DFT results

Task: estimate the DFT-r2SCAN result for CoRh$_{4}$Ir$_{4}$ in #139.
Answer: volume 14 Å^3/atom